First-principles data

| Formula | Space group | Method | Result |
|---|---|---|---|
| Sn2OF2 | P21/m | r²SCAN+rVV10 | mean Bader basin volume (Sn) 22.9 Å³; mean Bader basin volume (O) 13.5 Å³; mean Bader basin volume (F) 14.0 Å³ |
| Zn2Au5Pd4 | P2/m, no. 10 | r2SCAN | mean Bader basin volume (Pd) 15.7 Å³; mean Bader basin volume (Au) 18.4 Å³; mean Bader basin volume (Zn) 10.8 Å³ |
| Cr3N2 | I4/mmm, no. 139 | r2SCAN | mean Bader basin volume (Cr) 10.1 Å³; mean Bader basin volume (N) 9.8 Å³ |
| In5S5Br | Pmn21 | r2SCAN | mean Bader basin volume (In) 20.4 Å³; mean Bader basin volume (S) 27.9 Å³; mean Bader basin volume (Br) 31.8 Å³ |
| InAg3 | Pmmn, no. 59 | r2SCAN | mean Bader basin volume (Ag) 18.3 Å³; mean Bader basin volume (In) 18.5 Å³ |
| PuTeO5 | Pbcm, no. 57 | r²SCAN+rVV10 | mean Bader basin volume (Pu) 14.1 Å³; mean Bader basin volume (Te) 18.0 Å³; mean Bader basin volume (O) 14.4 Å³ |
| C2H7N7O3 | Fdd2, no. 43 | r²SCAN+rVV10 | mean Bader basin volume (C) 7.2 Å³; mean Bader basin volume (H) 4.1 Å³; mean Bader basin volume (O) 16.3 Å³; mean Bader basin volume (N) 12.1 Å³ |
| ReYSr2O6 | P21/c, no. 14 | r2SCAN | mean Bader basin volume (Sr) 16.6 Å³; mean Bader basin volume (Y) 11.9 Å³; mean Bader basin volume (Re) 10.2 Å³; mean Bader basin volume (O) 13.9 Å³ |
| Na3MnCO7P | P21/m, no. 11 | r²SCAN+U | mean Bader basin volume (Na) 8.5 Å³; mean Bader basin volume (Mn) 10.5 Å³; mean Bader basin volume (C) 3.6 Å³; mean Bader basin volume (P) 2.8 Å³; mean Bader basin volume (O) 16.0 Å³ |
| Sn2InMgSe5 | Cmc21, no. 36 | r²SCAN+rVV10 | mean Bader basin volume (Mg) 6.4 Å³; mean Bader basin volume (In) 19.4 Å³; mean Bader basin volume (Sn) 24.9 Å³; mean Bader basin volume (Se) 32.6 Å³ |
| Al3Pd2Gd | P6/mmm, no. 191 | r2SCAN | mean Bader basin volume (Gd) 18.0 Å³; mean Bader basin volume (Pd) 25.6 Å³; mean Bader basin volume (Al) 12.2 Å³ |
| AlLa2Si2 | Pbam, no. 55 | r2SCAN | mean Bader basin volume (La) 23.6 Å³; mean Bader basin volume (Al) 24.5 Å³; mean Bader basin volume (Si) 24.6 Å³ |